rev-vdW-DF2 gives SiCl3OH(ads) → SiCl2OH(ads) + Cl(ads) on tetragonal MoSi2(110) (Mo/Si termination) (remark: this method missed its lab check) an Ea from the adsorbed reactant of 0.03 eV and an ETS − E(gas-phase reactant) of -1.71 eV.
ωB97M-V//r²SCAN+rVV10 gives the reaction Si2H6(g) → SiH3* + SiH3* (dissociative adsorption; SiH3 goes to the In atom and SiH3 to the Sb atom) at two bonded surface atoms (bare In and bare Sb) on clean InSb(110) surface (1.80 nm² surface cell) (remark: r2SCAN+rVV10 missed its lab check on barriers) a surface reaction barrier from the adsorbed reactant, E_act of 1.89 eV, an apparent activation energy (TS relative to the separated reactants) of 1.28 eV, an activation energy for the back reaction of 2.11 eV and a ΔE‡_overall, largest rise from any state to a subsequent one of 1.89 eV.